Calculated properties

Compound & Symmetry & Case & Functional & Remark & Ag 3d binding energy minus that of silver substituting for zinc in charge state -1 [eV] \\
\hline
zinc-blende ZnS & F-43m & Ag on Zn's site next to Al on Zn's site, charge 0, atom: Ag with 4 S at 2.48 to 2.51 Å, part of the defect & HSE06 ΔSCF on r2SCAN geometries & such values missed their lab check, which had only other elements & 0.48 \\